First-principles data

## monoclinic CoBa2Si2O7
r2SCAN+U results
single-crystal elastic constant C46: -9.5 GPa

## hexagonal Au2Pd3Mg (P-62m)
r²SCAN results
single-crystal elastic constant C11: 207 GPa
single-crystal elastic constant C12: 123 GPa
single-crystal elastic constant C13: 105 GPa
single-crystal elastic constant C33: 250 GPa
single-crystal elastic constant C44: 36.0 GPa

## Y8GeAs3Se4 (R-3m)
r²SCAN results
single-crystal elastic constant C11: 148 GPa
single-crystal elastic constant C12: 39.7 GPa
single-crystal elastic constant C13: 52.5 GPa
single-crystal elastic constant C33: 127 GPa
single-crystal elastic constant C44: 66.2 GPa
single-crystal elastic constant C14: -19.2 GPa

## ZrGe2 (Cmcm)
r²SCAN results
single-crystal elastic constant C44: 79.3 GPa
single-crystal elastic constant C55: 107 GPa
single-crystal elastic constant C66: 76.4 GPa